amorphous Ru$_{46}$W$_{28}$N$_{26}$ with one Ru atom replaced by Ti, site average; r2SCAN meta-GGA (remark: not checked against measurements; a learned potential made the glass; other atoms move most in some hops; some hops don't start from their lowest state; only 2 sites gave a value; sites were chosen for an easy hop of the host's atom); hopping barrier to a neighbouring vacant Ru site: 0.11 eV